Calculations on one additional F atom incorporated in an amorphous Ru₇₀Ta₃₀ matrix (mean over cells) with DFT (r2SCAN) (remark: not checked against measurements; an unconverged hop may be higher; a learned potential made the glass) yield a ZPE contribution to the permeation activation energy, referenced to F₂ molecules in the gas phase of 0.01 eV.

With DFT (r2SCAN), we obtain for an extra O atom in amorphous TaB2 (mean over cells) (remark: not checked against measurements; a saddle's energy may be too low, if the glass itself settled; one hop may have a higher saddle; an unconverged hop may be higher; a learned potential made the glass) a zero-point correction to the activation energy of permeation (from triplet O2 gas) of 0.03 eV.